When the CoSi(100) slab with one Br atom substituted at the Si site 3.0 Å below its Co/Si-terminated surface is calculated with BEEF-vdW on rescaled rev-vdW-DF2 geometries (remark: the same calculation in rev-vdW-DF2 missed its lab check on pure metals), the E_segr from a like site at 4.4 Å depth to this site (negative if exothermic) is -0.32 eV.
When the H-N pair (H_i–N_i) in AlN (charge -2, Cs symmetry, local vibrational mode: the 3rd highest of 4) is calculated with RPBE at r2SCAN's lattice, the harmonic wavenumber for a supercell of 72 lattice sites with single-k-point sampling is 1154 cm^-1.
When the 90° Shockley partial in Ge in Fd-3m (Burgers vector 1/6⟨112⟩, line along ⟨110⟩, glide plane (111), core structure: glide set, with the single-period reconstruction, dipole array with cores 20 Å apart) is calculated with dielectric-dependent r2SCAN hybrid on r2SCAN geometries (remark: the same calculation in r2SCAN missed its lab check), the excess core energy per unit length over the most stable r2SCAN core structure is 0.048 eV/Å.
We ran HISS on a Tc atom occupying a Si lattice site (TcSi) in zinc-blende Si0.5Ge0.5 (an ordered alloy, net spin 1 μB at charge 0 and 0 μB at charge -1) (remark: from an extrapolated curve; such barriers missed their lab check, and real ones can be far lower) and found that its classical hole trapping barrier from configuration-coordinate potential energy curves, defect charge -1 before capture is 2.06 eV.